Calculated properties

Calculations on interstitial Sb in amorphous Ta₅₀C₂₅N₂₅ (initial guess: largest voids, structure relaxed, mean across sites) with PBEsol on r2SCAN geometries (remark: not checked against measurements; a learned potential made the glass) yield a solution energy referenced to bulk Sb of 1.67 eV. Calculations on B trapped at a vacancy of N in MoN in Pnma (B next to 6 Mo, including the vacancy's formation, B taken from B2H6 with release of H2, removed N referred to the pure element) with r²SCAN (remark: not checked against measurements; the defect's cell may have distorted, which slightly raises its energy) yield a solution energy without ZPE correction of 1.32 eV and an E_sol (with ZPE) of 1.00 eV. With r²SCAN, we obtain for Cd incorporated on the Si sublattice in NiSi in Pnma, No. 62 (element-rich limits at μ_i = μ_i(pure element) or where a vacancy formation energy reaches zero, other compounds neglected) (remark: not checked against measurements) a heat of solution of bulk cadmium at the Ni-rich limit of 0.60 eV and a heat of solution of bulk cadmium at the Si-rich limit of 1.55 eV. Calculations on interstitial K in amorphous Cu₅₀Ta₅₀ (initial guess: largest voids, structure relaxed, mean across sites) with r²SCAN (remark: not checked against measurements; a learned potential made the glass) yield a solution energy referenced to bulk K of 4.28 eV and a saddle-point solution energy of the lowest-barrier hop vs. bulk K of 5.72 eV. Calculations on Bi on W's site in W2C in P-31m with r²SCAN (remark: not checked against measurements) yield a solution energy of Bi relative to bulk Bi and bulk W of 5.77 eV. With PBEsol on r2SCAN geometries, we obtain for Li incorporated on the Ir sublattice in IrAl in Pm3̄m, No. 221 (remark: not checked against measurements; may not be converged with the cell's size) a solution energy of Li relative to bulk Li and bulk Ir of 0.49 eV. With RPBE on r2SCAN geometries, we obtain for Pd incorporated on the Ti sublattice in RuTi in Pm3̄m, No. 221 (remark: not checked against measurements; may not be converged with the cell's size) a solution energy of Pd relative to bulk Pd and bulk Ti of 2.06 eV. Calculations on Ge incorporated on the Hf sublattice in HfC in Fm3̄m, No. 225 with RPBE on r2SCAN geometries (remark: not checked against measurements) yield a solution energy of Ge relative to bulk Ge and bulk Hf of 6.44 eV. Calculations on P bound to the Au vacancy in AuAl₂ in Fm3̄m, No. 225 (P uptake from PH₃ with H₂ evolution, at a site bordered by 8 Al, counting the cost of creating the vacancy by moving one Au to its elemental phase) with r²SCAN (remark: not checked against measurements) yield a solution energy without ZPE correction of 0.95 eV and an E_sol (with ZPE) of 0.74 eV. Calculations on W incorporated on the Si sublattice in NbSi₂ in P6₂22, No. 180 with optB86b-vdW on r2SCAN geometries (remark: not checked against measurements) yield a solution energy of W relative to bulk W and bulk Si of 2.61 eV. Calculations on interstitial Rh in amorphous Si₂N₂O (+2 charge state, Fermi level at the middle of the gap, averaged over supercells using the most stable site in each) with PBEsol on r2SCAN geometries (remark: not checked against measurements; a learned potential made the glass; the guest binds to a flaw of the glass in some cells) yield a solution energy referenced to bulk Rh of 4.96 eV and an insertion energy relative to an isolated Rh atom of -1.71 eV. Calculations on interstitial Ta in MoC in P-6m2 with optB86b-vdW on r2SCAN geometries (remark: not checked against measurements; it pushes an atom of Mo off its site) yield a solution energy of Ta relative to bulk Ta of 8.24 eV. Calculations on one H2 molecule in amorphous ZrSiO4 (at one cell's lowest site, centred 2.52 Å from the nearest atom of the undisturbed glass, closest contact H to O 2.34 Å) with rev-vdW-DF2 on r2SCAN+rVV10 geometries (remark: not checked against measurements; a learned potential made the glass) yield a binding energy of the dissolved species in the host (free gas as zero, negative if bound) of 0.00 eV. Calculations on interstitial Ir in amorphous Al₂SiO₅ (-1 charge state, Fermi level at the middle of the gap, averaged over supercells using the most stable site in each) with HSE06 on r2SCAN geometries (remark: not checked against measurements; a learned potential made the glass) yield an insertion energy relative to an isolated Ir atom of -1.62 eV. Calculations on an isolated La atom dissolved interstitially in an amorphous Si-rich SiN:H dielectric (H atomic fraction 13%) (+2 charge state, Fermi level at the middle of the gap, averaged over supercells using the most stable site in each) with r2SCAN+rVV10 on r2SCAN geometries (remark: not checked against measurements; the glass is a bond-switching model; charge or spin leaves the guest in some cells) yield a solution energy referenced to bulk La of -0.37 eV and an insertion energy relative to an isolated La atom of -4.59 eV. Calculations on interstitial Ru in amorphous La₂Hf₂O₇ (-1 charge state, Fermi level at the middle of the gap, averaged over supercells using the most stable site in each) with PBEsol on r2SCAN geometries (remark: not checked against measurements; a learned potential made the glass) yield a solution energy referenced to bulk Ru of 4.18 eV and an insertion energy relative to an isolated Ru atom of -3.59 eV.